crystal	symmetry	method	result
NiPt2Cu	R-3m	r2SCAN	interband contribution to ε_2 at 3 eV 11; interband contribution to ε_2 at 5 eV 4.9
V2P	Pnma	r2SCAN	interband contribution to ε_2 at 0.5 eV 98; interband contribution to ε_2 at 0.75 eV 61; interband contribution to ε_2 at 1 eV 46; interband contribution to ε_2 at 1.25 eV 33; interband contribution to ε_2 at 1.5 eV 28; interband contribution to ε_2 at 2 eV 23
Pd3PtBi4	Cm	r2SCAN	interband contribution to ε_2 at 0.5 eV 114; interband contribution to ε_2 at 0.75 eV 64; interband contribution to ε_2 at 1 eV 46; interband contribution to ε_2 at 1.25 eV 38; interband contribution to ε_2 at 1.5 eV 33; interband contribution to ε_2 at 2 eV 27
Ba2InIrO6	Fm-3m	r2SCAN	interband contribution to ε_2 at 3 eV 3.3; interband contribution to ε_2 at 5 eV 2.5